Computed values

According to ωB97M-V//ωB97X-D3(BJ), gaseous TeBr(NH2) (name: amidobromotellurium) has a Te 5p character of the excess-electron orbital in the relaxed anion of 65 %, a Br 4p character of the excess-electron orbital in the relaxed anion of 27 %, a N 2p character of the excess-electron orbital in the relaxed anion of 4 % and an RMS radius of the excess-electron orbital in the relaxed anion of 2.2 angstrom.